Computed values

Q: What does PBEsol on rescaled r2SCAN geometries give for a free-standing 0.78 nm diameter [110] nanowire of RuSi (space group Pm-3m) (16 atoms per repeat, as Ru8Si8, 300 K, current along the wire) (remark: not checked against measurements)?
A: The ballistic conductance Gb is 6.19 G₀, the ballistic conductance per unit cross-sectional area is 1.00 ×10¹⁵ S/m², the specific ballistic conductance (G/A) divided by its bulk value is 2.22, the fraction of bulk conductivity at the same constant scattering time is 0.864 and the majority-spin fraction of the ballistic conductance is 44 %.

Task: estimate the r2SCAN on rescaled PBEsol geometries result for an unsupported Ø 0.46 nm nanowire with [2-1-10] axial orientation, made of Co (space group P6_3/mmc, no. 194) (periodic cell of 4 atoms, current parallel to the wire, at 300 K) (remark: not checked against measurements).
Answer: ballistic conductance G with a rigid -0.2 eV shift of the Fermi level 2.98 G₀, ballistic conductance G with a rigid -0.1 eV shift of the Fermi level 3.30 G₀, ballistic conductance G with a rigid +0.1 eV shift of the Fermi level 3.94 G₀ and ballistic conductance G with a rigid +0.2 eV shift of the Fermi level 3.62 G₀

Task: estimate the PBEsol on rescaled r2SCAN geometries result for an unsupported Ø 1.58 nm nanowire with [111] axial orientation, made of Al (space group Fm-3m, no. 225) (periodic cell of 85 atoms, current parallel to the wire, at 300 K) (remark: not checked against measurements).
Answer: ballistic conductance G with a rigid -0.2 eV shift of the Fermi level 21.9 G₀, ballistic conductance G with a rigid -0.1 eV shift of the Fermi level 22.2 G₀, ballistic conductance G with a rigid +0.1 eV shift of the Fermi level 19.2 G₀ and ballistic conductance G with a rigid +0.2 eV shift of the Fermi level 19.9 G₀

Task: estimate the r2SCAN on rescaled PBEsol geometries result for an unsupported Ø 0.93 nm nanowire with [111] axial orientation, made of Pt (space group Fm-3m, no. 225) (periodic cell of 31 atoms, current parallel to the wire, at 300 K) (remark: not checked against measurements).
Answer: ballistic conductance G with a rigid -0.2 eV shift of the Fermi level 1.76 G₀, ballistic conductance G with a rigid -0.1 eV shift of the Fermi level 5.03 G₀, ballistic conductance G with a rigid +0.1 eV shift of the Fermi level 9.35 G₀ and ballistic conductance G with a rigid +0.2 eV shift of the Fermi level 6.64 G₀

Q: What does RPBE on rescaled PBEsol geometries give for a free-standing 1.27 nm diameter [100] nanowire of CoAl (space group Pm-3m) (32 atoms per repeat, as Al16Co16, 300 K, current along the wire) (remark: not checked against measurements)?
A: The ballistic conductance G with a rigid -0.2 eV shift of the Fermi level is 10.9 G₀, the ballistic conductance G with a rigid -0.1 eV shift of the Fermi level is 10.3 G₀, the ballistic conductance G with a rigid +0.1 eV shift of the Fermi level is 10.7 G₀ and the ballistic conductance G with a rigid +0.2 eV shift of the Fermi level is 11.7 G₀.

Q: What does RPBE on rescaled r2SCAN geometries give for an unsupported Ø 0.42 nm nanowire with [111] axial orientation, made of PtAl (space group P2_13, no. 198) (wire stoichiometry Al4Pt4, 8 atoms in the 1D unit cell, temperature 300 K, axial current flow) (remark: not checked against measurements; partly reconstructed from the ideal cut; gapped, so only thermal carriers conduct and the value is very unsure)?
A: The ballistic conductance Gb is 0.0007 G₀, the ballistic conductance per unit cross-sectional area is 0.0004 ×10¹⁵ S/m², the specific ballistic conductance (G/A) divided by its bulk value is 0.0017 and the fraction of bulk conductivity at the same constant scattering time is 0.0005.

Task: estimate the DFT-r2SCAN result for an unsupported Ø 1.29 nm nanowire with [110] axial orientation, made of NbAs (space group I4_1md, no. 109) (wire stoichiometry Nb18As18, 36 atoms in the 1D unit cell, temperature 300 K, axial current flow) (remark: not checked against measurements; partly reconstructed from the ideal cut; the k-mesh may miscount a channel).
Answer: ballistic conductance Gb 5.02 G₀, ballistic conductance per unit cross-sectional area 0.299 ×10¹⁵ S/m², specific ballistic conductance (G/A) divided by its bulk value 5.32 and fraction of bulk conductivity at the same constant scattering time 3.02

Q: What does PBEsol on rescaled r2SCAN geometries give for a free-standing 1.65 nm diameter [010] nanowire of NiSi (space group Pnma) (60 atoms per repeat, as Ni30Si30, 300 K, current along the wire) (remark: not checked against measurements; partly reconstructed from the ideal cut)?
A: The ballistic conductance Gb is 15.3 G₀, the ballistic conductance per unit cross-sectional area is 0.557 ×10¹⁵ S/m², the specific ballistic conductance (G/A) divided by its bulk value is 0.965 and the fraction of bulk conductivity at the same constant scattering time is 0.649.

Q: What does RPBE on rescaled r2SCAN geometries give for an unsupported Ø 0.79 nm nanowire with [110] axial orientation, made of Mo (space group Im-3m, no. 229) (periodic cell of 14 atoms, current parallel to the wire, at 300 K) (remark: not checked against measurements)?
A: The ballistic conductance G with a rigid -0.2 eV shift of the Fermi level is 7.17 G₀, the ballistic conductance G with a rigid -0.1 eV shift of the Fermi level is 5.62 G₀, the ballistic conductance G with a rigid +0.1 eV shift of the Fermi level is 7.61 G₀ and the ballistic conductance G with a rigid +0.2 eV shift of the Fermi level is 6.75 G₀.

Task: estimate the PBEsol on rescaled r2SCAN geometries result for a free-standing 0.75 nm diameter [111] nanowire of RhSi (space group P213) (28 atoms per repeat, as Rh14Si14, 300 K, current along the wire) (remark: not checked against measurements; partly reconstructed from the ideal cut).
Answer: ballistic conductance G with a rigid -0.2 eV shift of the Fermi level 1.44 G₀, ballistic conductance G with a rigid -0.1 eV shift of the Fermi level 0.906 G₀, ballistic conductance G with a rigid +0.1 eV shift of the Fermi level 0.779 G₀ and ballistic conductance G with a rigid +0.2 eV shift of the Fermi level 0.300 G₀

Task: estimate the DFT-r2SCAN result for an unsupported Ø 0.85 nm nanowire with [2-1-10] axial orientation, made of WC (space group P-6m2, no. 187) (wire stoichiometry W8C8, 16 atoms in the 1D unit cell, temperature 300 K, axial current flow) (remark: not checked against measurements; magnetic here, unlike the bulk, perhaps spuriously; functionals differ widely on its moments; its moments gain little, and may vanish with more k-points; another spin state competes).
Answer: ballistic conductance Gb 5.02 G₀, ballistic conductance per unit cross-sectional area 0.678 ×10¹⁵ S/m², specific ballistic conductance (G/A) divided by its bulk value 2.56, fraction of bulk conductivity at the same constant scattering time 3.02 and majority-spin fraction of the ballistic conductance 54 %

Q: What does RPBE on rescaled r2SCAN geometries give for a free-standing 0.99 nm diameter [111] nanowire of Cu (space group Fm-3m) (42 atoms per repeat, 300 K, current along the wire) (remark: not checked against measurements)?
A: The ballistic conductance G with a rigid -0.2 eV shift of the Fermi level is 9.02 G₀, the ballistic conductance G with a rigid -0.1 eV shift of the Fermi level is 10.8 G₀, the ballistic conductance G with a rigid +0.1 eV shift of the Fermi level is 8.32 G₀ and the ballistic conductance G with a rigid +0.2 eV shift of the Fermi level is 10.6 G₀.

Q: What does PBEsol on rescaled r2SCAN geometries give for an unsupported Ø 0.48 nm nanowire with [0001] axial orientation, made of MoP (space group P-6m2, no. 187) (wire stoichiometry Mo2P2, 4 atoms in the 1D unit cell, temperature 300 K, axial current flow) (remark: not checked against measurements; partly reconstructed from the ideal cut; gapped, so only thermal carriers conduct and the value is very unsure)?
A: The ballistic conductance Gb is 0.0041 G₀, the ballistic conductance per unit cross-sectional area is 0.0018 ×10¹⁵ S/m², the specific ballistic conductance (G/A) divided by its bulk value is 0.0023 and the fraction of bulk conductivity at the same constant scattering time is 0.0007.

Task: estimate the PBEsol + non-self-consistent spin-orbit coupling on rescaled r2SCAN geometries result for an unsupported Ø 0.58 nm nanowire with [100] axial orientation, made of RhAl (space group Pm-3m, no. 221) (wire stoichiometry Al3Rh3, 6 atoms in the 1D unit cell, temperature 300 K, axial current flow) (remark: not checked against measurements).
Answer: ballistic conductance Gb 3.30 G₀, ballistic conductance per unit cross-sectional area 0.966 ×10¹⁵ S/m², specific ballistic conductance (G/A) divided by its bulk value 2.02 and fraction of bulk conductivity at the same constant scattering time 1.42

Q: What does DFT-r2SCAN give for an unsupported Ø 1.27 nm nanowire with [100] axial orientation, made of W (space group Im-3m, no. 229) (periodic cell of 25 atoms, current parallel to the wire, at 300 K) (remark: not checked against measurements)?
A: The ballistic conductance G with a rigid -0.2 eV shift of the Fermi level is 19.3 G₀, the ballistic conductance G with a rigid -0.1 eV shift of the Fermi level is 21.1 G₀, the ballistic conductance G with a rigid +0.1 eV shift of the Fermi level is 14.2 G₀ and the ballistic conductance G with a rigid +0.2 eV shift of the Fermi level is 15.0 G₀.

Q: What does PBEsol on rescaled r2SCAN geometries give for a free-standing 0.97 nm diameter [110] nanowire of Ir (space group Fm-3m) (14 atoms per repeat, 300 K, current along the wire) (remark: not checked against measurements; functionals differ widely on its moments)?
A: The ballistic conductance Gb is 18.6 G₀, the ballistic conductance per unit cross-sectional area is 1.99 ×10¹⁵ S/m², the specific ballistic conductance (G/A) divided by its bulk value is 0.972, the fraction of bulk conductivity at the same constant scattering time is 0.602 and the majority-spin fraction of the ballistic conductance is 52 %.